- Ca2AuN (space group P21/m), neutral Ca monovacancy (V_Ca) (4-fold site), 32-atom supercell, elemental reference states: PBEsol (remark: doubtful) formation energy 4.52 eV
- CdHgTe2 (space group R3m), neutral Hg-on-Te antisite (next to 1 Cd and 3 Hg), 28-atom cell, from the pure elements: PET-OMat-S (machine-learned potential) formation energy 1.60 eV
- kyanite (Al2SiO5), neutral Si monovacancy (V_Si) (site 1 of 2), 32-atom supercell, elemental reference states: PET-OMat-S (machine-learned potential) formation energy 14.39 eV
- Sn2Ge3Si7 (space group P3m1), neutral Ge monovacancy (V_Ge) (site 1 of 3), 36-atom supercell, elemental reference states: PBEsol formation energy 2.84 eV